C6H11NO5 (P1), +1% uniaxial strain along [010] | r2SCAN+D3(BJ) | maximum first-shell N–neighbour separation r$_{max}$ 1.052 Å | mean transverse strain ε$_{trans}$ -0.258 %
Ga$_3$Al$_2$N$_4$Sb (Cm, No. 8), ε$_{biax}$ = +3% in the (001) plane | PBEsol | maximum first-shell N–neighbour separation r$_{max}$ 2.053 Å | (001) out-of-plane strain -3.371 %